First-principles data

Y4CoInGe4 [C2/m] was studied in r²SCAN, where its mean atomic volume equals 21.1 Å³/atom.

Cs4Tc6Se13 [C2/c] was studied in r²SCAN+rVV10, where its electron DOS effective mass equals 12 mₑ, its CB effective density of states at 300 K equals 1.1e+21 cm⁻³, its energy separation between the two lowest conduction bands equals 0.00 eV, its hole eff. mass equals 2.4 mₑ, its density-of-states mass md* for holes equals 2.5 mₑ and its NV (300 K) equals 9.6e+19 cm⁻³.

Within r²SCAN, LiPrGe2 [Pnma] is found to have an E_form of -0.75 eV atom⁻¹.

K3LuSi2O7 [P63/mmc] was studied in r²SCAN, where its mean Bader atomic volume of potassium equals 19.1 Å3, its mean Bader atomic volume of lutetium equals 11.7 Å3, its mean Bader atomic volume of silicon equals 2.8 Å3 and its mean Bader atomic volume of oxygen equals 16.7 Å3.

Sr10(PO4)6S [P-3] was studied in r²SCAN, where its B/G ratio equals 1.90, its longitudinal sound velocity equals 5.71 km/s, its vt equals 3.18 km/s, its mean acoustic wave velocity equals 3.54 km/s, its Debye temperature equals 430 K and its minimum lattice thermal conductivity equals 1.1 W/m·K.

Within r²SCAN, CaZn6Si2 [P4/mmm] is found to have a 450 nm reflectance of 63 %, a 550 nm reflectance of 62 %, a 633 nm reflectance of 64 % and a 650 nm reflectance of 64 %.

Within r²SCAN+U, Li2GeVO5 [P4/nmm] is found to have a band-gap shift per unit pressure of -6.2 meV/GPa, a calculated derivative of the band gap with respect to ln V of 0.61 eV, a calculated rate of change of the minimum vertical gap with the natural logarithm of volume of 0.37 eV, a volume scaling exponent of the magnetic moment of 0.18 and an incompressibility K of 98.2 GPa.

CsLa(NH2)4 [Cc] was studied in r²SCAN, where its cesium electric field gradient (Vzz) equals 6.72 ×10²¹ V/m², its cesium electric field gradient (EFG) asymmetry parameter equals 0.65, its modulus of the cesium nuclear quadrupole coupling e²Qq/h equals 0.557 MHz, its highest ν_NQR(Cs) equals 0.114 MHz, its lanthanum electric field gradient (Vzz) equals 3.01 ×10²¹ V/m² and its lanthanum electric field gradient (EFG) asymmetry parameter equals 0.58.

C3H8ON2 [Fdd2] was studied in r²SCAN+rVV10 shifted to the HSE06 gap, where its refractive index along the a axis at 589 nm equals 1.58, its refractive index at 589 nm for light polarized along b equals 1.51 and its refractive index nc at 589 nm equals 1.60.

Within r²SCAN shifted to the HSE06 gap + SOC, Bi2Mo3O12 [C2/c] is found to have a refractive index at 589 nm for light polarized along b of 2.33, a refractive index for 589 nm light polarised at an angle of 29° to the a-axis of 2.45 and a principal index of refraction at λ = 589 nm with vibration direction 48° from c of 2.50.

Rb2Li4BiSb [Pmm2] was studied in r²SCAN shifted to the HSE06 gap + SOC, where its RI (long-wavelength limit) equals 2.60, its high-frequency dielectric constant equals 6.73, its refractive index at 589 nm equals 3.12, its optical anisotropy Δn in the long-wavelength limit equals 0.045, its birefringence at 589 nm equals 0.136 and its direct absorption onset at α = 1 μm⁻¹ equals 1.27 eV.

Within r²SCAN, Ti4Co3Cu [Pmmm] is found to have an unscreened intraband plasma energy of 4.05 eV, a lowest bare plasma energy over all polarisations of 3.87 eV, a lowest plasmon excitation energy of 15.59 eV, a solar absorptance αs (opaque) of 48 %, a visible light transmittance of a 10 nm film of 25 % and a hyperbolic bandwidth of 0.00 eV.